Calculations on V_Si near the interface of SiO2 on the 4H polytype of SiC, (11-20) face (site coordinated to 4 C in the 4H-SiC layer, at a distance of 2.3 Å from interface 1) with HISS (remark: one site in one model; the defect moves or rebonds away from this site; a broken-symmetry spin state; the same calculation in HSE06 missed its lab check) yield a 0/-1 CTL referenced to the 4H-SiC VBM of 2.89 eV.